First-principles data

Calculations on ordered Cd0.5Hg0.5S0.5Te0.5 (space group P3m1, trigonal) with DFT-PBEsol (remark: doubtful) yield a shear modulus (Hill average) of 11.83 GPa, a Young's modulus (Hill average) of 32.78 GPa, an elastic constant C11 of 62.17 GPa, an elastic constant C12 of 42.70 GPa, an elastic constant C13 of 34.10 GPa and an elastic constant C33 of 83.13 GPa.
Calculations on a (001)-oriented NiAsSe surface (space group P213, cubic) (8.8 Å thick film) with DFT-PBE yield a density of states within about 0.2 eV of the Fermi level of 0.477 states/eV per atom.
Calculations on a neutral Ga antisite on the S site (Ga_S) in ordered In0.75Ga0.25Se0.75S0.25 (space group P3m1, trigonal) (supercell size: 32 atoms) with r²SCAN+D4 (remark: doubtful: the moment doesn't fit the electron count, so bands are partly filled on this k-mesh) yield a net spin moment of the cell of 0.564 μB and a largest spin moment on one atom of 0.086 μB.
Calculations on a 2D sheet of ordered Zr0.5Ti0.5Te1.5Se0.5 with r²SCAN+SOC (remark: doubtful: it includes the strain energy of another functional's geometry) yield an energy of mixing from ZrTiSe4 and ZrTiTe4 as such sheets of 2.689 meV/atom.
Calculations on the (11-20) surface of Hg2ZnS2Se (space group P3m1) (10.4 Å film) with HSE06+D4 yield a theoretical band gap of 1.53 eV.
With PET-OMat-S+D3(BJ) (machine-learned potential), we obtain for Ga substituting for Sn in SnGeSiN4 (space group Cc) (1 in 4) a substitution energy of -0.76 eV.
With DFT-PBEsol, we obtain for a (010)-oriented Si4C3Ge surface (space group Cm, monoclinic) (4.8 Å thick film) a density of states within about 0.2 eV of the Fermi level of 0.313 states/eV per atom.
With SevenNet-l3i5 (machine-learned potential), we obtain for LiBiHfTiO6 (space group R3, rhombohedral) an elastic constant C44 of 35.53 GPa, a highest zone-centre vibration of the computed cell of 748.8 cm⁻¹, a Poisson's ratio (Hill average) of 0.309, a longitudinal speed of sound in a polycrystal of 4.784 km/s, a transverse speed of sound in a polycrystal of 2.514 km/s and an elastic Debye temperature of 360.4 K.